DFT results

Compound & Space group & Method & Remark & Result \\
\hline
CaAgBr4 & P2_1/c, #14 & r²SCAN+rVV10 & - & formation energy relative to the convex hull 33 meV per atom; cohesion energy 3.16 eV/atom; mass density 4.36 g/cm^3 \\
Ba2Mg12Zn5 & R-3m, #166 & r²SCAN & - & ratio of absorption cross-section to particle volume for a small sphere suspended in water at wavelengths of 400 to 700 nm 13 μm²/μm³; ratio of absorption cross-section to particle volume for a small sphere suspended in water at wavelengths of 700 to 1350 nm 3.1 μm²/μm³ \\
PtAu2Zn3 & C2/c, #15 & r²SCAN & - & calculated band gap E_g 0.0 eV \\
LaGa2 & I4_1/amd, #141 & r²SCAN & - & unscreened intraband plasma energy 3.82 eV; minimum unscreened plasma energy over polarizations 3.66 eV; ħω of the lowest plasmon 13.06 eV; absorptance averaged over the solar spectrum in the opaque limit 51 %; visible transmittance T_vis at a film thickness of 10 nm 26 %; hyperbolic window width 0.00 eV \\
K3VO4 & I-42m, #121 & r²SCAN & - & elastic modulus c11 53.2 GPa; elastic modulus c12 27.7 GPa; elastic modulus c13 33.6 GPa; elastic modulus c33 44.8 GPa; elastic modulus c44 11.3 GPa; elastic modulus c66 7.7 GPa \\
LiPmS2 & R-3m & r²SCAN & - & unsigned quadrupole coupling constant (QCC) of S 0.595 MHz; highest NQR transition frequency for S 0.298 MHz \\
C20H20N4O18Tb2 & P-1, #2 & HSE & 4f levels left out & calculated direct gap E_g^dir 4.10 eV \\
CrMo2Te2Se4 & Pc, #7 & r²SCAN+rVV10 & - & elastic modulus c46 -2.0 GPa \\